Calculated properties

Task: estimate the transition-state theory on optB88-vdW//r²SCAN+rVV10 (no better than guessing on published processes) result for the initial uptake of HfI4 after the inhibitor 3-hexyne (100 Pa; a layer with a one-molecule gap in each cell wherever it stays) on pair of bare Cu(111) and, as its reference, amorphous SiO2 with 4.1 OH/nm² (precursor at 10 Pa) (remark: r2SCAN+rVV10 missed its lab check on sticking probabilities; first steps on ideal surfaces, not a film's selectivity; one patch of a glass that a learned potential made; the reference surface relaxed to a lower form; the slab has a lower form; this approach missed its lab check on selectivity; uptake on Cu(111) may be too high).
Answer: log10[uptake rate on Cu(111) / uptake rate on SiO2] at 150 °C 0.0, log10[uptake rate on Cu(111) / uptake rate on SiO2] at 250 °C 0.0 and log10[uptake rate on Cu(111) / uptake rate on SiO2] at 350 °C -0.8